Crystal  Symmetry  Functional  Result
monoclinic Ca4Mn3AlO10  Pm, monoclinic  r2SCAN+U  average partial charge on calcium by Bader partitioning 1.59 e; average partial charge on manganese by Bader partitioning 1.76 e; average partial charge on aluminum by Bader partitioning 2.55 e; average partial charge on oxygen by Bader partitioning -1.42 e
LuMg3Rh4  R-3m  DFT-r2SCAN  average partial charge on lutetium by Bader partitioning 1.49 e; average partial charge on magnesium by Bader partitioning 1.58 e; average partial charge on rhodium by Bader partitioning -1.56 e
C16H20MnN2O18  P-1  r2SCAN+U+rVV10  average partial charge on nitrogen by Bader partitioning 0.36 e; average partial charge on hydrogen by Bader partitioning 0.48 e; average partial charge on manganese by Bader partitioning 1.61 e; average partial charge on carbon by Bader partitioning 0.47 e; average partial charge on oxygen by Bader partitioning -1.09 e
Y7Au2S2  Imm2  DFT-r2SCAN  average partial charge on yttrium by Bader partitioning 1.34 e; average partial charge on gold by Bader partitioning -2.83 e; average partial charge on sulfur by Bader partitioning -1.72 e
monoclinic Rb2CdAsH  P21/m, monoclinic  r2SCAN+rVV10  average partial charge on rubidium by Bader partitioning 0.75 e; average partial charge on cadmium by Bader partitioning 0.32 e; average partial charge on arsenic by Bader partitioning -1.26 e; average partial charge on hydrogen by Bader partitioning -0.55 e
hexagonal V12As7  P-6, hexagonal  DFT-r2SCAN  average partial charge on vanadium by Bader partitioning 0.85 e; average partial charge on arsenic by Bader partitioning -1.46 e
tetragonal ScHfRhGa  P4mm, tetragonal  DFT-r2SCAN  average partial charge on scandium by Bader partitioning 1.50 e; average partial charge on hafnium by Bader partitioning 1.42 e; average partial charge on rhodium by Bader partitioning -1.74 e; average partial charge on gallium by Bader partitioning -1.19 e
Fe5Zn2Al  I4/mmm  DFT-r2SCAN  average partial charge on iron by Bader partitioning -0.23 e; average partial charge on zinc by Bader partitioning -0.11 e; average partial charge on aluminum by Bader partitioning 1.35 e